With r2SCAN, we obtain for an extra Ru atom in amorphous Ge2As3Se5 (charge +4, mean over cells' lowest sites) (remark: this method missed its lab check; a learned potential made the glass; charge or spin leaves the guest in some cells; the guest binds to a flaw of the glass in some cells) a distance from Ru to its nearest atom of 2.41 Å.